Computed values

1. a-InGaZnO₄ at a low density of 5.24 g/cm³, Ga atom (bonded to 4 O; 3.71 Å from the defect) at an O vacancy holding one H (charge -1; as H on metal; the missing O was bonded to 2 Ga and 1 Zn; nearest metals Zn at 1.5 Å, Ga at 1.7 Å, Ga at 2.1 Å, In at 3.3 Å and In at 3.8 Å): HSE06 on r²SCAN geometries (remark: such values missed their lab check; a learned potential made the glass; metals trap two of the electrons, and in HSE06 such forms are almost never as stable as charge +1) ⁷¹Ga quadrupole coupling C_Q (eQV_zz/h) -13.4 MHz
2. amorphous Ga2O3, Ga atom (bonded to 4 O at 1.83 to 1.87 Å) (the highest in coupling of 3 such), defect-free, quenched sample 4: DFT (r2SCAN) (remark: such values missed their lab check; a learned potential made the glass) ⁷¹Ga quadrupole coupling C_Q (eQV_zz/h) 31.2 MHz, quadrupolar asymmetry 0.33
3. amorphous phase of In-Ga-Zn-O with 1:3:2 cation stoichiometry, Ga atom (neighbours O at 1.82, 1.83 and 1.83 Å; H at 1.69 Å; nearest metal Zn at 2.98 Å; 1.69 Å from the defect) at an O vacancy holding two H (charge +2; as one H on metal and a hydroxyl; the missing O was bonded to 2 In, 1 Ga and 1 Zn; nearest metals Ga at 1.7 Å, In at 2.2 Å, Zn at 2.6 Å, In at 2.7 Å and Ga at 3.7 Å): DFT (r2SCAN) (remark: such values missed their lab check; a learned potential made the glass) ⁷¹Ga quadrupole coupling C_Q (eQV_zz/h) 16.3 MHz, quadrupolar asymmetry 0.35